Calculated properties

GaFe3Mg2 (R-3m, #166) by DFT (PBEsol) → total magnetic moment per atom 1.0 Bohr magnetons per atom
Mn4MgS4Te (I-4m2, #119) by MS2 → total magnetic moment per atom 2.0 Bohr magnetons per atom